1. LaHg2 [P6/mmm], on the lattice of LaGa2: DFT-LDA DOS within ~0.2 eV of EF 1.085 states/eV per atom, average Fermi velocity 4.047 10⁵ m/s
2. half-Heusler TiCoAs [F-43m]: r²SCAN calculated Eg 1.44 eV
3. Ca2SnSb [Amm2], +1.6% biaxial strain in the (010) plane: GGA-PBEsol (remark: doubtful) strain energy Es 3.319 meV atom⁻¹
4. SrNi2As2 [P4/nmm]: PET-OMat-S (machine-learned potential) enthalpy of formation -0.65 eV per atom